DFT results

Formula  Symmetry  System  Theory  Calculated smallest direct gap [eV]
BeCd5Te6  P3m1  (11-20) biaxial strain, ε = -2.4%  HSE06 hybrid DFT  1.760